| Compound | Symmetry | Case | Theory | Lattice constant a [Å] | Lattice constant c [Å] | Mean distance from the doped site to its 14 nearest neighbours [Å] | Change in volume per atom [%] |
|---|---|---|---|---|---|---|---|
| Sc₄RhPd₃ intermetallic | P4/mmm | Ag replacing Pd (next to 6 Pd and 8 Sc), substitution level 1/12 | r2SCAN | 3.250 | 13.37 | 3.058 | 0.693 |